DFT results

- HgCd2Mg2SSe4 [Pm, No. 6]: LDA (remark: doubtful: it includes the strain energy of another functional's geometry) energy of mixing from Cd4HgSSe4 and Mg4HgSSe4 in the R3m structure 3.594 meV/atom